Computed values

Task: estimate the r2SCAN+rVV10 result for H-adsorbed Au(100) (θ = 8.9 H/nm², initially adsorbate-free surface) (1.34 nm² cell) (remark: from a provisional projection).
Answer: mean ICOHP of the intact back bonds to Au before the modification (surface Au bonded to 1 H of the added atoms) -0.71 eV and mean ICOHP of the intact back bonds to Au after the modification (surface Au bonded to 1 H of the added atoms) -0.66 eV